Simulation summary

## zircon-type ZrSiO<sub>4</sub>, lanthanum incorporated on the zirconium sublattice (La<sub>Zr</sub>), charge +1, spin 1, about C1 symmetry, nucleus: Zr with 8 O at 2.05 to 2.31 Å, 2.11 Å from the atom with the most spin
PBEsol on HSE06 geometries results
remark: the defect's images may have set the spin's place; the isotropic part is numerically unsure by about 3 MHz; the isotropic part lacks core polarization
isotropic ⁹¹Zr hyperfine coupling a: 3.65 MHz

## CO2 adsorbed on bare In0.5Ga0.5As(110), coverage 0.69 per nm², intact
RPBE-D3//r2SCAN+rVV10 results
remark: the same calculation in r2SCAN+rVV10 missed its lab check; the alloy is an ordered stand-in
adsorption energy (negative if bound): -0.23 eV

## initially bare Au(100), after adsorbing 5.9 I per nm², reaction 1/2 I2(g) → I(surface), 1.34 nm² cell
RPBE//r2SCAN+rVV10 results
remark: r2SCAN+rVV10 missed its lab check
mean reaction energy (from zero up to this coverage): -0.56 eV
mean reaction energy (from 3.0 per nm² up to this coverage): -0.39 eV

## clean TiN(100), F atom (in FS; bonded to S) of reacted SF4 (split into FS (on Ti) and 3 × F (on Ti)), coverage 0.86 per nm²
PBEsol ΔSCF on r2SCAN+rVV10 geometries results
remark: not checked against measurements; other products may be lower
core-level F 1s binding-energy shift (relative to F bonded to S in gaseous SF4, a mean over 4 such atoms, after adding the adsorbate-free surface's work function): -6.33 eV

## α-cristobalite SiO<sub>2</sub>(101) slab bearing 4.9 single silanols (≡Si-OH) per square nanometer of surface, band of the O-H stretch of weakly hydrogen-bonded OH bonded to Si (one mode per cell) at the reacting site after the step O-H* + SiMe3(NEt2) → O-SiMe2(NEt2)* + CH4, 1.6 nm² cell
DFT-PBEsol results
remark: such values missed their lab check in r2SCAN+rVV10; the product may have lower forms
harmonic wavenumber: 3543 cm-1

## amorphous mixed oxide of indium, gallium and zinc in the atomic proportions 3:1:2, Ga atom (with a share of the trapped electrons; neighbours O at 1.88, 1.88, 2.08 and 2.14 Å; nearest metal In at 2.71 Å; 1.79 Å from the defect) at an O vacancy with one H 2.3 Å away (charge -1; as H on metal; the missing O was bonded to 3 In and 1 Ga; the metals nearest to the vacant site are Ga at 1.8 Å, In at 2.1 Å, In at 2.3 Å, In at 2.7 Å and Zn at 3.0 Å)
LAK on r2SCAN geometries results
remark: such values missed their lab check; a learned potential made the glass; the structure isn't a minimum in HSE06; it may ionize in a larger cell; metals trap two of the electrons, and in HSE06 such forms are almost never as stable as charge +1; the sign means little, as η is near 1
quadrupole coupling C_Q of ⁷¹Ga: -20.1 MHz
field-gradient asymmetry η: 0.90

## Ga-Zn-O in the amorphous phase (Ga:Zn at. ratio 1:1), Ga atom (bonded to 5 O; 3.27 Å from the defect) at an O vacancy holding one H (charge +1; as H on metal; the missing O was bonded to 1 Ga and 3 Zn; nearest metals Zn at 2.0 Å, Zn at 2.0 Å, Ga at 2.1 Å, Zn at 2.1 Å and Ga at 3.2 Å)
LAK on r2SCAN geometries results
remark: such values missed their lab check; a learned potential made the glass
quadrupole coupling C_Q of ⁷¹Ga: -24.3 MHz

## Ni/Ir(111) (single adatom, 3% biaxial tensile strain)
transition-state theory on r2SCAN+rVV10 results
remark: not checked against measurements
rate per path of hopping in the easiest direction (25 °C): 3e+06 s⁻¹
rate per path of hopping in the easiest direction (100 °C): 5e+07 s⁻¹
rate per path of hopping in the easiest direction (250 °C): 1.3e+09 s⁻¹
rate per path of hopping in the easiest direction (400 °C): 7.6e+09 s⁻¹

## amorphous mixed oxide of indium, gallium and zinc in the atomic proportions 2:1:1, O atom (neighbours Zn at 1.98 Å (which has 4 O), In at 2.11 Å (6 O), In at 2.18 Å (6 O), In at 2.19 Å (5 O); 2.28 Å from the defect) at an O vacancy (charge +2; the missing O was bonded to 3 In and 1 Zn; nearest metals In at 2.2 Å, In at 2.4 Å, In at 2.4 Å, Zn at 2.9 Å and Ga at 3.5 Å), 1 eV broadening, energy scale calibrated to ZnO's measured peak
LAK with a full core hole on r2SCAN geometries results
remark: not checked against measurements; a learned potential made the glass; includes a lasting rearrangement of the glass
peak cross-section of the O K-edge absorption (1st of 2 peaks): 1.20 Mb
peak cross-section of the O K-edge absorption (2nd of 2 peaks): 0.96 Mb

## monoclinic HfO2 (space group P21/c), S on O's site, charge -1, at a 3-fold site of O, C1 symmetry, atom: the defect's S, with 3 Hf and 5 O as neighbours
DFT-r2SCAN results
single-atom (Einstein) wavenumber (stiffest axis, with all other atoms held): 516 cm-1
single-atom (Einstein) wavenumber (middle axis, with all other atoms held): 326 cm-1
single-atom (Einstein) wavenumber (softest axis, with all other atoms held): 219 cm-1

## single adatom of Co on Cu(111) with one quarter of its top-layer sites taken by Mg
transition-state theory on PBEsol with r2SCAN+rVV10's prefactor results
remark: not checked against measurements; the added element's arrangement is assumed; the prefactor is assumed, and may be tenfold off
rate per path of exchange with a surface atom (25 °C): 0.0090 s⁻¹
rate per path of exchange with a surface atom (100 °C): 8.3 s⁻¹
rate per path of exchange with a surface atom (250 °C): 20000 s⁻¹
rate per path of exchange with a surface atom (400 °C): 1.5e+06 s⁻¹

## SiH<sub>3</sub>SiH<sub>2</sub> adsorbate on RuSi(110) in the CsCl structure, terminated by both Ru and Si, carrying 14.4 preadsorbed Si per nm², 0.97 nm² cell
rev-vdW-DF2 results
remark: this method missed its lab check on clean surfaces; the surface itself rearranges; a bond is so stretched that an adsorbate may be little more than its pieces; an adsorbed state may be short-lived; the clean surface was searched harder than the layer
change in adsorption energy from the clean surface (positive if weaker): 1.90 eV

## Na at an W site in a-WSi<sub>2</sub>, mean over sites
DFT-r2SCAN results
remark: not checked against measurements; a learned potential made the glass; the glass settled further at some sites
substitution energy (against bulk Na and bulk W): 2.03 eV

## AlH(CH<sub>3</sub>)<sub>2</sub>(a) → AlH(CH<sub>3</sub>)(a) + CH<sub>3</sub>(a) on Al-terminated Al<sub>3</sub>Ta(110) with 3.6 adsorbed N(CH<sub>3</sub>)<sub>2</sub> per nm², 1.4 nm² cell
harmonic transition-state theory on RPBE//rev-vdW-DF2 results
remark: the layer rearranges into a higher form than its reference, and a lower one may exist; any barrier to entering the layer is left out; only an estimate, as no saddle converged
log10 of the reaction probability per collision from the gas (300 °C, if the layer doesn't block it): -10.3

## adsorbate-free Al(111), band of the antisymmetric Al-N stretch of N bonded to two Al and two C (mixed with the skeletal bend at N bonded to two Al and two C; one mode per cell) at the reacting site before the step SiMe3* → SiMe2* + Me* (earlier: SiMe3(NMe2) dissociates at its bond to NMe2), 1.1 nm² cell
rev-vdW-DF2 results
mean length of the stretching bonds: 2.046 Å

## H<sub>2</sub>O* + O* → 2 OH* on the Al/Ru-terminated RuAl(110) surface
optB88-vdW//rev-vdW-DF2 results
remark: the same calculation in rev-vdW-DF2 missed its lab check
activation barrier from the separately adsorbed reactants: 0.30 eV

## amorphous In-Ga oxide (In:Ga = 2:1), Ga atom (with a share of the trapped electrons; neighbours O at 1.88, 1.91, 1.95 and 2.11 Å; nearest metal Ga at 2.49 Å; 2.09 Å from the defect) at an O vacancy holding one H (charge -1; as H on metal; the missing O was bonded to 2 In and 2 Ga; nearest metals In at 1.9 Å, Ga at 2.1 Å, In at 2.2 Å, Ga at 2.3 Å and Ga at 3.4 Å)
DFT-r2SCAN results
remark: not checked against measurements; a learned potential made the glass; it may ionize in a larger cell; metals trap two of the electrons, and in HSE06 such forms are almost never as stable as charge +1; includes a lasting rearrangement of the glass; without the cell's charged background, about 0.2 eV higher per unit of positive charge; with the core hole its sign may differ
initial-state Ga 1s binding-energy shift (relative to its element's mean in the defect-free film): -0.06 eV
initial-state Ga 1s binding-energy shift (relative to the same atom without the defect): 0.15 eV

## In-Zn-O in the amorphous phase (In:Zn at. ratio 2:1), Zn atom (bonded to 5 O at 2.03 to 2.25 Å) (the lower in coupling of 2 such), defect-free, quenched sample 5
r2SCAN with semicore states results
remark: such values missed their lab check; a learned potential made the glass
quadrupole coupling C_Q of ⁶⁷Zn: 15.5 MHz

## In-Ga-O in the amorphous phase (In:Ga at. ratio 1:5), Ga atom (bonded to 5 O at 1.89 to 1.97 Å), defect-free, quenched sample 4
r2SCAN with semicore states results
remark: such values missed their lab check; a learned potential made the glass
quadrupole coupling C_Q of ⁷¹Ga: 20.9 MHz

## C (space group Fd-3m), interstitial B at the 30° Shockley partial, Burgers vector 1/6⟨112⟩, line along ⟨110⟩, glide plane (111), core structure: glide set, with its core atoms paired along the line, one defect per 10.1 Å of line
DFT-r2SCAN results
remark: this method missed its lab check in Si; the core shifts or is rebuilt, so it depends on the defects' spacing
binding energy to the dislocation (positive if they attract, Fermi level at mid-gap, charge 0 at the core and -1 in the bulk): 5.56 eV
binding energy to the dislocation (positive if they attract, charge +1): 6.35 eV
binding energy to the dislocation (positive if they attract, charge 0): 5.81 eV
binding energy to the dislocation (positive if they attract, charge -1): 5.35 eV

## aqueous conversion of [Hf(C6H4O2)2(OH)(H2O)2]⁻ (pentagonal bipyramidal, singlet, ligand bound by 4 phenolic O) to [Hf(C6H4O2)(C6H5O2)(OH)2(H2O)]⁻ (octahedral, singlet, ligand bound by 3 phenolic O, protonated at phenolic O), balanced by liquid water; ligand, in any protonation state: catecholate
PBE0-D3(BJ)/SMD//B3LYP-D4 with no outer waters results
remark: not checked against measurements
standard Gibbs energy change at 25 °C: 5.0 kJ/mol

## Al/H co-substituted tetragonal HfO<sub>2</sub> of space group P42/nmc, with Al on 6.25% of cation sites and H on 3.12% of anion sites, stress-free, one quasi-random Hf30Al2O62H2 cell
r2SCAN+rVV10 results
effective coordination number of Al: 4.0
mean bond length of Al: 1.818 Å
effective coordination number of Hf: 6.5
mean bond length of Hf: 2.121 Å
effective coordination number of O: 3.1
mean bond length of O: 2.097 Å

## F-doped silicon oxide (SiOF) with 7 at.% F (amorphous Si<sub>36</sub>F<sub>8</sub>O<sub>68</sub> model), reaction Si-O + H2S → Si-SH + H-O of one molecule with one Si-O bond, at one 1.62 Å bond picked for a low transition state, with the attacked Si bonded to 1 F and 3 O, and the leaving O to 2 Si at an angle of 122° to the bond
rev-vdW-DF2 on r2SCAN+rVV10 geometries results
remark: not checked against measurements; the glass is a bond-switching model
energy of the molecule beside the bond before it reacts (relative to the free gas and the empty glass): 0.04 eV

## quartz-type germanium dioxide, defect pair of silicon incorporated on the germanium sublattice and yttrium incorporated on the germanium sublattice (Si<sub>Ge</sub>–Y<sub>Ge</sub>), charge 0, spin 1/2, about C1 symmetry, nucleus: Ge with 4 O at 1.70 to 1.77 Å, 4.04 Å from the atom with the most spin
PBEsol on HSE06 geometries results
remark: a lower, rearranged state exists
quadrupole coupling eQVzz/h of ⁷³Ge: 27.9 MHz
net spin on the atom (in its Voronoi cell): 0.000 electrons

## a bilayer of H-WSeTe (Te-W-Se from the bottom) on H-WSeTe (Se-W-Te from the bottom) midway between AbA BcB and AbA CaC stacking, sites lettered from the bottom, anions in capitals
HSE06-D3(BJ) on r2SCAN+rVV10 geometries results
remark: not checked against measurements; sensitive to the layer spacing, which this method didn't relax
energy relative to AbA BcB stacking: 35.67 meV per unit cell

## Mo(110)-(2×1) with 0.5 ML of O in threefold hollow sites, C atom (in C2H6N; bonded to 3 H and N; C-N 1.47 Å) of reacted Ta(NMe2)5 (split into C8H24N4Ta (on Mo and O) and C2H6N (on Mo)), coverage 0.89 per nm²
r2SCAN ΔSCF on r2SCAN+rVV10 geometries results
remark: not checked against measurements; other products may be lower
core-level C 1s binding-energy shift (relative to C bonded to 3 H and N in gaseous Ta(NMe2)5, after adding the adsorbate-free surface's work function): -0.36 eV

## reaction of Al(CH<sub>3</sub>)<sub>3</sub> with CH<sub>3</sub>SH to form Al(CH<sub>3</sub>S)(CH<sub>3</sub>)<sub>2</sub> and CH<sub>4</sub> in the gas phase
ωB97M-V//ωB97X-D3(BJ) results
Eckart tunneling factor at the highest transition state (100 °C): 2.3
Eckart tunneling factor at the highest transition state (200 °C): 1.7
Eckart tunneling factor at the highest transition state (300 °C): 1.4
Eckart tunneling factor at the highest transition state (400 °C): 1.3

## amorphous Ta<sub>2</sub>O<sub>5</sub> surface at a coverage of 4.7 OH per nm², surface O atom (bonded to 2 Ta, and to Mo of the adsorbate; 2.9 Å below the adsorbate-free surface's top heavy atom) beside intact adsorbed MoO2Cl2, coverage 0.79 per nm²
PBEsol ΔSCF on r2SCAN+rVV10 geometries results
remark: its lab check passed, but had no case like this; one small patch, and a learned potential made the glass; the surface is metastable, as it has a lower form
core-level O 1s binding energy (from the vacuum level of the adsorbate-free surface, calibrated to one measured line): 535.48 eV
core-level O 1s binding-energy shift (relative to the substrate's own line): 0.13 eV

## parallel bilayer of CdI2-type ZnBr2 on SnSe2 sliding from AbC AbC to AbC BcA stacking, sites lettered from the bottom, anions in capitals, strained to a common lattice
r2SCAN+rVV10 results
remark: not checked against measurements
lattice constant: 3.778 Å
biaxial strain of the SnSe2 layer: -0.98 %
biaxial strain of the CdI2-type ZnBr2 layer: 1.46 %
change in the electrostatic potential step (vacuum above minus below): -12.3 mV
switchable 2D polarization (half the magnitude of the change in the vertical dipole per area): 0.054 pC/m
interlayer binding energy (in AbC AbC stacking): 13.70 meV/Å²

## (Ca, Ge) co-doped layered hexagonal GaN with 4.17% Ca and 4.17% Ge on the cation sites, layers held flat, stress-free, one quasi-random Ga44Ca2Ge2N48 cell
HSE06 on r2SCAN+rVV10 geometries results
remark: this method missed its lab check
theoretical band gap (counting any defect levels): 2.5 eV

## zinc-blende cadmium telluride (space group F-43m, cubic), chlorine incorporated on the tellurium sublattice (Cl<sub>Te</sub>), charge +1, atom: Cd with 3 Te at 2.80 Å and 1 Cl at 2.95 Å, 3.0 Å from the defect
r2SCAN ΔSCF results
remark: such values missed their lab check, which had only other elements
core-level Cd 3d binding-energy shift (relative to the perfect crystal): 0.58 eV
initial-state part of the Cd 3d shift (relative to the perfect crystal): 0.47 eV
final-state (screening) part of the Cd 3d shift (relative to the perfect crystal): 0.11 eV

## surface reaction SiH<sub>3</sub>N(CH<sub>3</sub>)<sub>2</sub>* → SiH<sub>2</sub>N(CH<sub>3</sub>)<sub>2</sub>* + H* over CoSi(100) (Co/Si termination) at an acac coverage of 2.6 per nm², 1.56 nm² cell, acac: acetylacetonate
rev-vdW-DF2 results
remark: this method missed its lab check on clean surfaces' barriers; it binds differently on the clean surface; the clean surface's cell may differ in width
energy of the transition state less that on the clean surface, both relative to the gas: 1.75 eV